{"compound": "I⁻ formation from gaseous GaOI by electron-induced ion-pair dissociation, leaving GaO⁺", "method": "r²SCAN-D4//ωB97X-D3(BJ)", "remark": "not checked against measurements", "reaction threshold energy from thermochemistry at 0 K [eV]": 9.53}
{"compound": "elemental silicon (Si)", "system": "substitutional Te dopant, ground-state configuration in each charge state", "method": "DFT-r2SCAN", "one third of the trace of the isotropic elastic dipole tensor, Tr(P)/3, in the +1 charge state with the Fermi energy at the valence-band edge (positive if the defect expands the lattice) [eV]": 7.7}
{"compound": "amorphous In-Ga-Zn oxide (In:Ga:Zn = 1:3:2)", "system": "Ga atom (bonded to 5 O at 1.86 to 2.07 Å), defect-free, quenched sample 2", "method": "HSE06 on r²SCAN geometries", "remark": "such values missed their lab check; a learned potential made the glass", "⁷¹Ga QCC (C_Q) [MHz]": 12.0}
{"compound": "α-aluminum(III) oxide", "system": "Ga substituting for Al, total magnetic moment 0 μB for q = 0 and 1 μB for q = -1", "method": "HISS", "remark": "one charge is never the lowest (negative U)", "mass-weighted structural difference ΔQ = (Σ mi ΔR_i²)^½ between charge states 0 and -1 [amu^½ Å]": 2.46, "largest single-atom relaxation between charge states 0 and -1 [Å]": 0.20}
{"compound": "HfSiO₄ (amorphous)", "system": "reaction Hf-O + H2O → Hf-OH + H-O of one molecule with one Hf-O bond, one typical bond, r = 2.07 Å, θ(Hf–O–Hf) = 98°/138° to it, nearest neighbors of attacked Hf: 6 O, of leaving O: 3 Hf", "method": "PBE0-D3(BJ) on r²SCAN+rVV10 geometries", "remark": "the same calculation in r2SCAN+rVV10 missed its lab check on reaction energies; a learned potential made the glass; other bonds change too; the search is unsure in glasses with a metal; the attacked bond doesn't fully break", "energy of the product minus that of the free molecule plus the empty glass [eV]": -0.16}
{"compound": "copper (Cu)", "space_group": "#225", "system": "randomly placed interstitial B atoms, 2.9 defects per 100 lattice sites", "method": "r²SCAN on PBEsol geometries", "g(EF), electronic density of states per atom at the Fermi level [states/(eV atom)]": 0.28}
{"compound": "CH₂CHCH* → CHCHCH* + H* on Al/Ir-terminated IrAl(110)", "method": "rev-vdW-DF2", "remark": "this method missed its lab check", "activation energy from the adsorbed reactant [eV]": 0.36}
{"compound": "the reaction CH3CCH3* → CH3CCH2* + H* on Ni/Si-terminated NiSi(111)", "method": "harmonic transition-state theory on r²SCAN+rVV10//rev-vdW-DF2", "remark": "the same calculation in rev-vdW-DF2 missed its lab check on barriers", "log10(kf/s⁻¹) at 200 °C": 4.5, "log10(kf/s⁻¹) at 300 °C": 6.1, "log10(kf/s⁻¹) at 400 °C": 7.2, "lg(k_rev/s⁻¹) at 300 °C, site-normalised, unit coverages": -4.2}